{"formula": "In5NAs4(11-20) surface", "sg": "R3m", "case": "4.2 Å thick", "xc": "DFT-PBE", "conduction band minimum below the vacuum level [eV]": 3.83}
{"formula": "ordered Hf0.5Zr0.5O2(100) surface", "sg": "I-4m2", "case": "4.0 Å thick", "xc": "optB88-vdW", "conduction band minimum below the vacuum level [eV]": 3.15}
{"formula": "ordered Ge0.25Si0.75(11-20) surface", "sg": "R3m", "case": "7.8 Å thick hydrogen-passivated film", "xc": "HSE06@PBE", "conduction band minimum below the vacuum level [eV]": 3.20}
{"formula": "TeO2", "case": "(001) film, about 9 Å thick, with Si for the outermost Te", "xc": "DFT-PBEsol", "conduction band minimum below the vacuum level [eV]": 3.14}
{"formula": "Gd2O3", "case": "film, in (0001) orientation,, about 12 Å thick, with selenium in place of the outermost oxygen", "xc": "DFT-PBEsol", "conduction band minimum below the vacuum level [eV]": 5.52}
{"formula": "low cristobalite (SiO2)", "case": "(001) face, 8.8 Å thick", "observed": "SiO2 (phase not stated): electron affinity 0.9 eV", "xc": "WC", "conduction band minimum below the vacuum level [eV]": 4.35}
{"formula": "ordered In0.5Ga0.5P(100) surface", "sg": "Pmn2_1", "case": "8.0 Å thick", "xc": "HSE06@PBE", "conduction band minimum below the vacuum level [eV]": 3.75}
{"formula": "K2TiF6(10-10) surface", "sg": "P-3m1", "case": "4.9 Å thick", "xc": "DFT-r2SCAN", "conduction band minimum below the vacuum level [eV]": 2.25}